Computed values

AuRhNb [I4mm], (110) face, 4.7 Å film / DFT (PBEsol) / γ_surf 1.72 J/m²
C11b PdTi2, (101) face, 5.9 Å film / r2SCAN+SOC (remark: doubtful: it includes the strain energy of another functional's geometry) / γ_surf 2.20 J/m²
BeCs4P2 [R-3m], (10-10) face, 5.2 Å film / r2SCAN meta-GGA / γ_surf 0.24 J/m²
Mn2Rb3Br7 [I4/mmm], (001) face, 13.6 Å film / DFT (PBEsol) (remark: not the ground state) / γ_surf 0.08 J/m²
RuCo2Ni [P-6m2], (11-20) surface, 6.4 Å film / SevenNet-l3i5 (machine-learned potential) / γ_surf 2.51 J/m²
Cd2BeSeTe2 [I-4m2], (100) face, 8.5 Å film / HSE06 hybrid DFT / γ_surf 0.27 J/m²
AlPtLaSi2 [I4mm], (100) face, 10.9 Å film / DFT (PBEsol) / γ_surf 1.18 J/m²
BiCuBaAs [P4/nmm], (100) face, 4.4 Å film / r2SCAN meta-GGA (remark: doubtful: it includes the strain energy of another functional's geometry) / γ_surf 0.50 J/m²
MoVN2 [P-6m2], (11-20) face, 7.0 Å film / HSE06 hybrid DFT (remark: doubtful: it includes the strain energy of another functional's geometry) / γ_surf 2.79 J/m²
Rh3Pu [Pm-3m], (111) face, 11.4 Å film / SCAN+rVV10 (remark: doubtful: it includes the strain energy of another functional's geometry) / γ_surf 2.35 J/m²
AuPtCa4 [P4/mmm], (101) face, 12.1 Å film / mBEEF (remark: doubtful: it includes the strain energy of another functional's geometry) / γ_surf 0.43 J/m²
Ba6PdAg5 [Cmmm], (010) surface, 16.7 Å film / DFT (PBEsol) / γ_surf 0.46 J/m²
PtK2 [Fm-3m], (311) face, 11.3 Å film / HSE06 hybrid DFT / γ_surf 0.37 J/m²
Pd2Se3 [R-3c], (0001) surface, 8.2 Å film / DFT-LDA (remark: doubtful: it includes the strain energy of another functional's geometry) / γ_surf 0.45 J/m²
In3Se2 [R-3m], (10-11) surface, 7.0 Å film / r2SCAN meta-GGA / γ_surf 0.49 J/m²
Sc6ZnBi2 [P-62m], (10-10) surface, 6.7 Å film / r2SCAN meta-GGA / γ_surf 1.03 J/m²
Al2La3Mg [P4/mmm], (110) face, 7.9 Å film / HSE06 hybrid DFT (remark: doubtful: it includes the strain energy of another functional's geometry) / γ_surf 0.92 J/m²
BiRuPb2O6 [P21/c], (001) face, 16.6 Å film / HSE06 hybrid DFT (remark: not the ground state) / γ_surf 0.31 J/m²
Sc5Co2In4 [Pbam], (100) surface, 7.5 Å film / HSE06 hybrid DFT (remark: doubtful: it includes the strain energy of another functional's geometry) / γ_surf 1.34 J/m²
Cu3Au-type Mn3Sb, (111) face, 8.7 Å film / MACE-MPA-0 (machine-learned potential) / γ_surf 1.03 J/m²
GaInCu2Se2Te2 [C2], (100) face, 14.7 Å film / SG4 (remark: doubtful: it includes the strain energy of another functional's geometry) / γ_surf 0.56 J/m²
Ta2Zr4C5 [C2/m], (010) face, 9.7 Å film / HSE06 hybrid DFT (remark: doubtful: it includes the strain energy of another functional's geometry) / γ_surf 4.16 J/m²
ZnCaO2 [P3121], (10-10) face, 6.3 Å film / PBEsol+D3(BJ) (remark: doubtful: it includes the strain energy of another functional's geometry) / γ_surf 1.46 J/m²
Ir3MoTi4 [I4/mmm], (100) face, 10.9 Å film / HSE06 hybrid DFT (remark: doubtful: it includes the strain energy of another functional's geometry) / γ_surf 2.46 J/m²